Computed values

compound; space group; case; method; remark; net spin magnetization integrated over the cell [μ_B]; max. atomic spin moment m_s [μ_B]
barium lead titanium oxide BaPbTi2O6; I4mm, no. 107; substitutional vanadium impurity at the titanium site, 1 in 6; GGA-PBEsol; doubtful: the moment doesn't fit the electron count, so bands are partly filled on this k-mesh; 0.758; 0.633
In3GaSe3S; P3m1, no. 156; substitutional arsenic impurity at the sulfur site (As_S), 1 in 4; PBE+D3(BJ); doubtful: the moment doesn't fit the electron count, so bands are partly filled on this k-mesh; 0.556; 0.062